Simulation summary

r²SCAN on HSE06 geometries gives the N_O–Hf_Zr complex in monoclinic zirconium dioxide (charge 0, spin 1/2, on the O site with 3 Zr at a mean 2.09 Å, about C1 symmetry, nucleus: N with 1 Hf at 2.11 Å and 2 Zr at 2.12 to 2.20 Å, part of the defect and with the most spin) (remark: this charge is never the stable one) a ¹⁴N nuclear quadrupole coupling constant of 6.47 MHz and a ∫(ρ↑ − ρ↓) dV over the atom's Voronoi cell of 0.829 electrons. r²SCAN on HSE06 geometries gives the Si_B–Si_B complex in h-boron nitride (at the measured lattice, charge +1, spin 1/2, about C1 symmetry, nucleus: N with 3 B at 1.44 to 1.45 Å, 3.77 Å from the atom with the most spin) a ¹⁴N nuclear quadrupole coupling constant of -0.06 MHz and a ∫(ρ↑ − ρ↓) dV over the atom's Voronoi cell of 0.011 electrons. r²SCAN on HSE06 geometries predicts that Ca on Al's site next to a vacancy of N in wurtzite AlN (P63mc) (charge +1, spin 1/2, about Cs symmetry, nucleus: N with 4 Al at 1.85 to 1.93 Å, 1.85 Å from the atom with the most spin, mean of 2 alike) has a ¹⁴N nuclear quadrupole coupling constant of 0.59 MHz and a ∫(ρ↑ − ρ↓) dV over the atom's Voronoi cell of 0.021 electrons. r²SCAN on HSE06 geometries gives the O_i–Hf_Si complex in beta-silicon nitride (charge -1, spin 1/2, about C1 symmetry, nucleus: N with 2 Si at 1.70 to 1.78 Å and 1 Hf at 2.08 Å, 2.06 Å from the atom with the most spin) (remark: this charge is never the stable one) a ¹⁴N nuclear quadrupole coupling constant of 1.88 MHz and a ∫(ρ↑ − ρ↓) dV over the atom's Voronoi cell of 0.471 electrons. r²SCAN on HSE06 geometries gives the N_O–F_O complex in cubic yttria (Ia-3) (charge +1, spin 1/2, about C1 symmetry, nucleus: N with 4 Y at 2.31 to 2.48 Å, part of the defect and with the most spin) a ¹⁴N nuclear quadrupole coupling constant of 6.31 MHz and a ∫(ρ↑ − ρ↓) dV over the atom's Voronoi cell of 0.843 electrons. r²SCAN on HSE06 geometries gives the N_C–B_C complex in 3C-silicon carbide (F-43m) (3C polytype, charge +1, spin 1/2, about Cs symmetry, nucleus: N with 4 Si at 1.88 to 1.92 Å, part of the defect, 3.11 Å from the atom with the most spin) a ¹⁴N nuclear quadrupole coupling constant of -0.35 MHz and a ∫(ρ↑ − ρ↓) dV over the atom's Voronoi cell of -0.001 electrons. r²SCAN on HSE06 geometries gives the H_i–N_P complex in indium phosphide (charge 0, spin 1/2, about C3v symmetry, nucleus: N with 1 H at 1.03 Å and 3 In at 2.23 Å, part of the defect, 3.35 Å from the atom with the most spin) a ¹⁴N nuclear quadrupole coupling constant of 0.18 MHz and a ∫(ρ↑ − ρ↓) dV over the atom's Voronoi cell of 0.070 electrons. DD-PBE0 on HSE06 geometries predicts that the N_Ge–C_Ge complex in germanium (at the measured lattice, charge -2, spin 1/2, about C1 symmetry, nucleus: N with 1 C at 1.24 Å and 1 Ge at 1.86 Å, part of the defect, 4.2 Å from the atom with the most spin) (remark: probably depends on the cell's size; the sign means little, as η is near 1) has a ¹⁴N nuclear quadrupole coupling constant of -3.18 MHz.